r²SCAN+rVV10 predicts that rhombohedral CsIF (R-3m) has a mass per unit volume of 3.94 g/cm³ and an E_coh per atom of 2.97 eV/atom.